Simulation summary

Calculations on tetragonal ordered W0.75Mo0.25O3 (P4/mmm, #123) with PET-OMat-S (machine-learned potential) yield a lowest q = 0 optical phonon frequency ν_opt (minus sign if imaginary) of -308.5 1/cm.
Calculations on monoclinic ordered Nb0.25Ta0.75O2 (C2/m, #12) with MACE-MPA-0 (machine-learned potential) yield a lowest q = 0 optical phonon frequency ν_opt (minus sign if imaginary) of -141.4 1/cm.
Calculations on trigonal ordered Sc0.5Ga0.5N (P3m1, #156) (+2% biaxial strain in (11-20), no Poisson relaxation) with GGA-PBE yield a lowest q = 0 optical phonon frequency ν_opt (minus sign if imaginary) of 142.5 1/cm, a direction-averaged optical dielectric constant of 6.740 and a directionally averaged long-wavelength refractive index of 2.596.
With SevenNet-0 (machine-learned potential), we obtain for tetragonal HfZrNi6B (P4mm, #99) a lowest q = 0 optical phonon frequency ν_opt (minus sign if imaginary) of 74.99 1/cm.